HfNbMnCo (space group #216), neutral vacant Hf site (Va$_{\mathrm{Hf}}$), calculated in a cell of 32 atoms by PBEsol+DMFT → largest lasting moment of a d shell in the paramagnet 0.671 μB, largest instantaneous moment of a d shell 1.888 μB
gamma-ZrH (space group P42/mmc) by r2SCAN+rVV10 → density of states within about 0.2 eV of the Fermi level 0.435 states/eV per atom
NbSi3C4 (space group Pm), Ge substituting for C (site 1 of 8), 1 in 16 by r²SCAN → lattice constant a 5.592 Å, lattice constant b 3.135 Å, lattice constant c 10.64 Å, mean distance from the doped site to its 4 nearest neighbours 2.391 Å, change in volume per atom 3.104 %
ordered Ba$_{0.25}$Sr$_{0.75}$O (space group #65), Ba-site Y (Y$_{\mathrm{Ba}}$), sublattice concentration 1/4 by r2SCAN+SOC → substitution energy -0.96 eV
AgCuSbS$_{4}$ (space group #74) by r²SCAN → density of states within about 0.4 eV of the Fermi level 0.371 states/eV per atom
BaYCo4P4 (space group P4/mmm) by HISS → calculated band gap 0.00 eV
IrRh (space group #59), (010) face, 11.4 Å thick film by r²SCAN → surface energy 2.93 J/m²
Be$_{3}$Se$_{2}$S (space group #12) by sX-LDA → hole mass (harmonic mean over directions) 0.523 m_e